Simulation summary

r2SCAN predicts that ScHf$_2$InN in P4/mmm, tetragonal has a reflectance at 450 nm of 55 %, a reflectance at 550 nm of 52 %, a reflectance at 633 nm of 43 % and a reflectance at 650 nm of 42 %.

r2SCAN predicts that LaMgRhGe$_2$ in I$\bar{4}$m2, tetragonal has a reflectance at 450 nm of 44 %, a reflectance at 550 nm of 48 %, a reflectance at 633 nm of 48 % and a reflectance at 650 nm of 49 %.

r2SCAN predicts that Li$_2$Au in Pnma, orthorhombic has a reflectance at 450 nm of 59 %, a reflectance at 550 nm of 65 %, a reflectance at 633 nm of 74 % and a reflectance at 650 nm of 75 %.

r2SCAN gives HfMnCo$_4$ in F$\bar{4}$3m, cubic a reflectance at 450 nm of 55 %, a reflectance at 550 nm of 58 %, a reflectance at 633 nm of 62 % and a reflectance at 650 nm of 62 %.

r2SCAN gives Mg$_2$AgAl$_3$ in P6$_3$/mmc, hexagonal a reflectance at 450 nm of 77 %, a reflectance at 550 nm of 76 %, a reflectance at 633 nm of 77 % and a reflectance at 650 nm of 77 %.

r2SCAN predicts that BaPt$_4$Au$_8$ in I4/mmm, tetragonal has a reflectance at 450 nm of 47 %, a reflectance at 550 nm of 50 %, a reflectance at 633 nm of 55 % and a reflectance at 650 nm of 56 %.

r2SCAN gives CoNi$_2$Cu in Pmmm, orthorhombic a reflectance at 450 nm of 65 %, a reflectance at 550 nm of 67 %, a reflectance at 633 nm of 71 % and a reflectance at 650 nm of 71 %.

r2SCAN gives Ca2RhP in Amm2 a reflectance at 450 nm of 40 %, a reflectance at 550 nm of 45 %, a reflectance at 633 nm of 46 % and a reflectance at 650 nm of 46 %.

r2SCAN+rVV10 gives BaSnBi in Immm, orthorhombic a reflectance at 450 nm of 44 %, a reflectance at 550 nm of 40 %, a reflectance at 633 nm of 40 % and a reflectance at 650 nm of 40 %.

r2SCAN gives Ca$_2$Zn$_2$Sn in Cmmm, orthorhombic a reflectance at 450 nm of 42 %, a reflectance at 550 nm of 57 %, a reflectance at 633 nm of 69 % and a reflectance at 650 nm of 70 %.

r2SCAN predicts that Pd$_2$Cu$_3$Zn in C2/m, monoclinic has a reflectance at 450 nm of 53 %, a reflectance at 550 nm of 61 %, a reflectance at 633 nm of 66 % and a reflectance at 650 nm of 66 %.

r2SCAN predicts that cobalt monogermanide in P6$_3$/mmc, hexagonal has a reflectance at 450 nm of 37 %, a reflectance at 550 nm of 44 %, a reflectance at 633 nm of 51 % and a reflectance at 650 nm of 53 %.

r2SCAN gives Ca$_3$PtGa$_3$Sn$_2$ in P$\bar{6}$2m, hexagonal a reflectance at 450 nm of 52 %, a reflectance at 550 nm of 61 %, a reflectance at 633 nm of 57 % and a reflectance at 650 nm of 58 %.

r2SCAN predicts that PdCuSn in I4mm has a reflectance at 450 nm of 48 %, a reflectance at 550 nm of 54 %, a reflectance at 633 nm of 69 % and a reflectance at 650 nm of 72 %.

r2SCAN gives Y$_4$ZnSe$_2$S in P2/m, monoclinic a reflectance at 450 nm of 30 %, a reflectance at 550 nm of 38 %, a reflectance at 633 nm of 44 % and a reflectance at 650 nm of 45 %.

r2SCAN predicts that LuAu2In in Fm-3m has a reflectance at 450 nm of 59 %, a reflectance at 550 nm of 79 %, a reflectance at 633 nm of 83 % and a reflectance at 650 nm of 83 %.

r2SCAN gives palladium diselenide in Pnnm, orthorhombic a reflectance at 450 nm of 41 %, a reflectance at 550 nm of 48 %, a reflectance at 633 nm of 48 % and a reflectance at 650 nm of 47 %.

r2SCAN gives NbWMo$_{14}$ in P4/mmm, tetragonal a reflectance at 450 nm of 60 %, a reflectance at 550 nm of 59 %, a reflectance at 633 nm of 61 % and a reflectance at 650 nm of 61 %.

r2SCAN gives Ag$_3$Au$_4$Al in P4/mmm, tetragonal a reflectance at 450 nm of 68 %, a reflectance at 550 nm of 83 %, a reflectance at 633 nm of 82 % and a reflectance at 650 nm of 82 %.

r2SCAN gives Sr2MgPd4Ge3 in P-4m2 a reflectance at 450 nm of 45 %, a reflectance at 550 nm of 61 %, a reflectance at 633 nm of 63 % and a reflectance at 650 nm of 63 %.

r2SCAN gives ordered In$_{0.3}$Ga$_{0.7}$ in C2/m, monoclinic a reflectance at 450 nm of 89 %, a reflectance at 550 nm of 89 %, a reflectance at 633 nm of 89 % and a reflectance at 650 nm of 89 %.

r2SCAN predicts that Ca4MgAu5 in P4/mmm has a reflectance at 450 nm of 56 %, a reflectance at 550 nm of 61 %, a reflectance at 633 nm of 59 % and a reflectance at 650 nm of 58 %.

r2SCAN predicts that Ca2Pd3Au3 in Pmmm has a reflectance at 450 nm of 49 %, a reflectance at 550 nm of 49 %, a reflectance at 633 nm of 57 % and a reflectance at 650 nm of 59 %.

r2SCAN gives Sr$_3$Ag$_3$Au$_8$ in Immm, orthorhombic a reflectance at 450 nm of 47 %, a reflectance at 550 nm of 58 %, a reflectance at 633 nm of 68 % and a reflectance at 650 nm of 68 %.

r2SCAN gives ordered SrPt$_3$Ge$_{0.5}$Si$_{0.5}$ in C2/m, monoclinic a reflectance at 450 nm of 51 %, a reflectance at 550 nm of 52 %, a reflectance at 633 nm of 55 % and a reflectance at 650 nm of 55 %.

r2SCAN predicts that MgPt$_2$Al$_9$ in I4$_1$/amd, tetragonal has a reflectance at 450 nm of 68 %, a reflectance at 550 nm of 66 %, a reflectance at 633 nm of 69 % and a reflectance at 650 nm of 69 %.

r2SCAN predicts that Ni8In2Sb in C2/m has a reflectance at 450 nm of 43 %, a reflectance at 550 nm of 53 %, a reflectance at 633 nm of 59 % and a reflectance at 650 nm of 60 %.

r2SCAN gives Hg$_2$ZnO$_3$ in Cmc2$_1$, orthorhombic a reflectance at 450 nm of 18 %, a reflectance at 550 nm of 18 %, a reflectance at 633 nm of 19 % and a reflectance at 650 nm of 19 %.

r2SCAN gives ordered Mg$_{0.25}$Zn$_{0.75}$ in R$\bar{3}$m, rhombohedral a reflectance at 450 nm of 79 %, a reflectance at 550 nm of 74 %, a reflectance at 633 nm of 76 % and a reflectance at 650 nm of 76 %.

r2SCAN predicts that Ni$_{12}$AlSb$_3$ in P4/mmm, tetragonal has a reflectance at 450 nm of 50 %, a reflectance at 550 nm of 61 %, a reflectance at 633 nm of 67 % and a reflectance at 650 nm of 68 %.

r2SCAN predicts that Ir2CoGa in P4/mmm has a reflectance at 450 nm of 55 %, a reflectance at 550 nm of 54 %, a reflectance at 633 nm of 52 % and a reflectance at 650 nm of 53 %.

r2SCAN predicts that platinum in I4/mmm, tetragonal has a reflectance at 450 nm of 69 %, a reflectance at 550 nm of 74 %, a reflectance at 633 nm of 75 % and a reflectance at 650 nm of 76 %.